First-principles data

We ran r²SCAN on monoclinic Ge9Si25P2 (Cm, #8) (middle one of the dopant pairs) and found that its minimum P–P separation is 3.792 Å.